{"formula": "amorphous indium gallium zinc oxide with an atomic ratio of In:Ga:Zn = 3:2:1", "case": "Ga atom (bonded to 4 O; 2.74 Å from the defect) at interstitial H (charge +1; as a hydroxyl; nearest metals In at 2.6 Å, In at 2.6 Å, Ga at 2.6 Å, Ga at 2.7 Å and In at 3.0 Å)", "xc": "r2SCAN meta-GGA", "remark": "such values missed their lab check; a learned potential made the glass", "⁷¹Ga QCC (C_Q) [MHz]": 8.8, "EFG tensor asymmetry": 0.49}